Q: What does r2SCAN give for Ca3SrTaNbO9 in P3m1?
A: The formation energy is -3.08 eV/atom.

Q: What does LDA give for rhombohedral InAlPSb in R3m?
A: The formation energy is -0.20 eV/atom.

Task: estimate the r²SCAN-L result for tetragonal Hf2RhAu3 in P4mm.
Answer: formation energy -0.64 eV/atom

Q: What does LAK give for rhombohedral ordered In0.2Al0.8N in R-3m (remark: doubtful: it includes the strain energy of another functional's geometry)?
A: The formation energy is -0.98 eV/atom.

Q: What does AM05 give for monoclinic Sc2SnGeO7 in Cm (remark: doubtful: it includes the strain energy of another functional's geometry)?
A: The formation energy is -2.46 eV/atom.

Task: estimate the MACE-MPA-0 (machine-learned potential) result for monoclinic scandium orthoaluminate in P21/m.
Answer: formation energy -3.44 eV/atom

Task: estimate the PBEsol result for trigonal BaLaZn3In in P3m1.
Answer: formation energy -0.34 eV/atom

Task: estimate the r2SCAN result for SrGeP2 in I-42d.
Answer: formation energy -0.68 eV/atom

Task: estimate the AM05 result for LaCuZn2Al in Imm2 (remark: doubtful: it includes the strain energy of another functional's geometry).
Answer: formation energy -0.28 eV/atom

Q: What does PBEsol give for orthorhombic RbAuO2 in Cmcm?
A: The formation energy is -0.84 eV/atom.

Q: What does LDA give for rhombohedral ScPt2Zn2Ga2 in R-3m (remark: doubtful: it includes the strain energy of another functional's geometry)?
A: The formation energy is -0.71 eV/atom.

Task: estimate the r²SCAN+rVV10 result for orthorhombic CoMo3 in Immm.
Answer: formation energy 0.17 eV/atom